First-principles data

In experiments on MgSiO3 (phase not stated), the formation enthalpy is -370.2 kcal/mol (298 K). PBEsol predicts that LiNbO3-type magnesium metasilicate has a formation energy from the elements of -2.72 eV atom⁻¹. r²SCAN+rVV10 gives Co3Ni2Si10 in C2/m (remark: doubtful: it includes the strain energy of another functional's geometry) a formation energy from the elements of -0.45 eV atom⁻¹. LDA predicts that YLaN2 in P4/mmm has a formation energy from the elements of -1.71 eV atom⁻¹. r²SCAN+rVV10 predicts that ordered MgZr0.5Ti0.5O3 in I4/m has a formation energy from the elements of -3.03 eV atom⁻¹.